- tetragonal Pd12Zn3Bi (space group P4/mmm), Mg-on-Zn substitution (MgZn) (site 2 of 2), 1-in-6 replacement: DFT-r2SCAN electronic density of states near the Fermi level (within about 0.4 eV) 0.727 states/eV per atom
- tetragonal Sc10SnSiSe8 (space group P4/m): HSE12 electronic density of states near the Fermi level (within about 0.4 eV) 0.325 states/eV per atom
- orthorhombic Sc4PdGa3 (space group Pmm2), neutral antisite Sc on the Ga sublattice (ScGa) (site 2 of 3), supercell size: 32 atoms: DFT-r2SCAN electronic density of states near the Fermi level (within about 0.4 eV) 0.757 states/eV per atom
- triclinic Nb2MoWS6Se2 (space group P1): rev-vdW-DF2 electronic density of states near the Fermi level (within about 0.4 eV) 0.513 states/eV per atom, mixing enthalpy with respect to Cm NbMoS3Se and Cm NbWS3Se -0.553 meV per atom